crystal & space group & method & result \\
\hline
Ca1 Ni2 O4 & I4$_1$/a, #88 & DFT (PBE) & enthalpy of formation -1.39 eV/atom \\
Co5 Fe2 Ni1 & P4/mmm, #123 & r2SCAN meta-GGA & density of states within about 0.2 eV of the Fermi energy 0.855 states/eV per atom; spin polarisation in the vicinity of the Fermi level -71.75 %; largest local magnetic moment (spin contribution) 2.751 Bohr magnetons \\